BaTiN2 [P4/nmm], neutral V(N) (4-fold site), calculated in a cell of 32 atoms by r²SCAN → mean outward shift of the defect site's first shell of neighbours 0.096 Å, largest shift of a host atom 0.143 Å
Fe5Co4Ge [C2/m], (100) facet, 17.2 Å thick layer by PBEsol → work function 4.48 eV
HfN, (11-20) film, about 8 Å thick, with Mo for the outermost Hf by PBEsol → mean distance to the nearest neighbour 2.108 Å, height between the outermost atoms 6.164 Å, distance from a replaced site to the nearest atom of the rest of the film 2.056 Å
Hf3VIr12 [P4/mmm], Pd(Ir) (site 2 of 5), 1-in-24 replacement by r²SCAN+SOC → density of states within about 0.4 eV of the Fermi level 0.602 states/eV per atom
1T-hafnium(IV) telluride, Zr(Hf), 1-in-9 replacement by r²SCAN+D3(BJ) → substitution energy -0.23 eV
CsCl-type LaAg [Pm-3m], (110) facet, 15.9 Å thick layer by r²SCAN+SOC → work function 2.86 eV
Hf3Pd2Al3 [P-62m] by r²SCAN → lattice constant a 7.121 Å, lattice constant c 3.326 Å, density 9.427 g/cm³, mean distance to the nearest neighbour 2.760 Å, mean distance from Hf to its 12 nearest neighbours 2.981 Å
Ti4PdS8 [I-4m2] by MACE-MPA-0 (machine-learned potential) (remark: without LO-TO splitting) → highest zone-center phonon frequency 369 cm-1
hexagonal WC [P-6m2], Nb substituting for W, 1 in 18 by AM05 (remark: doubtful: it includes the strain energy of another functional's geometry) → substitution energy 0.31 eV
Ni6In2SnSb [P2], Pb(In) (site 2 of 2), 1-in-6 replacement by HSE06 → density of states within about 0.4 eV of the Fermi level 0.380 states/eV per atom
ScPdP [P31m], Pt(Pd), 1-in-9 replacement by LDA (remark: doubtful: the average over energy may be far from the value at the Fermi level itself, and can even change the other way) → density of states within about 0.4 eV of the Fermi level 0.273 states/eV per atom
In4Ga3As7 [P1], neutral In vacancy (site 3 of 4), 28-atom cell, from the pure elements by LDA (remark: doubtful: it includes the strain energy of another functional's geometry) → formation energy 3.30 eV
V4NiGa [Cmmm], (100) facet, 5.9 Å thick layer by HSE06 → work function 4.41 eV
Mg3ZnAl [C2/m], (110) surface, 12.5 Å film by HSE06 → work function 3.70 eV
magnesium orthogermanate [Fddd], (001) facet, 5.4 Å thick layer by HISS → calculated band gap 5.39 eV; vs experiment: Mg2GeO4 (spinel, Fd-3m): optical gap = 5.1 eV (film, spectroscopic ellipsometry)
AuPb3 [I-42m], (101) facet, 8.0 Å thick layer by MS-B86bl (remark: doubtful) → density of states within about 0.2 eV of the Fermi level 0.431 states/eV per atom
Hf3CP [Cmcm] by PET-OMAD-S (machine-learned potential) → elastic Debye temperature 392.0 K
Ru5Ir4 [I4/mmm] by PBEsol → bulk modulus 366 GPa
TiSnS3Se [Pm], 2D slab, 1 monolayer by LDA (remark: doubtful) → electron affinity 5.76 eV
Ba2Au6Tl3In3 [Pm] by HISS → volume 25.2 Å³/atom
V3Cr3Ge2 [R32], (10-10) facet, 9.4 Å thick layer by PBEsol → surface energy 2.94 J/m2
NbCoGe [Pnma], (010) surface, 7.4 Å film by HSE06 → density of states within about 0.2 eV of the Fermi level 0.547 states/eV per atom
NaHgBiF6 [P3], neutral F(i), calculated in a cell of 27 atoms by PBEsol → net spin moment of the cell 1 μB, largest spin moment on one atom 0.555 μB
InSbSe3 [P3m1] by r²SCAN+D3(BJ) → volume 26.4 Å³/atom
Ga6N2PAs3 [P1] by r²SCAN → lattice constant a 3.713 Å, lattice constant b 6.442 Å, lattice constant c 9.759 Å
MoSSe [Pnnm], Br(Se), 1-in-8 replacement by r²SCAN+D3(BJ)-ATM (remark: doubtful: the cell isn't fully relaxed) → net spin moment of the cell 0.243 μB, largest spin moment on one atom 0.094 μB
YInSe3 [R3c], (11-20) facet, 14.1 Å thick layer by PBEsol → calculated smallest direct gap 0.959 eV
Ti4NbW3Cu4 [I4mm] by PBEsol → bulk modulus 186 GPa
Au8Ga2Sb [C2/m] by LDA (remark: doubtful: the k-mesh, or the interpolation on it, may be too coarse) → density of states within about 0.4 eV of the Fermi level 0.304 states/eV per atom
Hf4InC2As [P-6m2], (11-20) surface, 8.3 Å film by PBEsol → work function 3.65 eV
SrScCuTe3 [P21/m], (010) facet, 4.2 Å thick layer by MS1 (remark: doubtful: it includes the strain energy of another functional's geometry) → surface energy 0.35 J/m2
Ni2Al9 [P21/c] by r²SCAN → density of states within about 0.4 eV of the Fermi level 0.312 states/eV per atom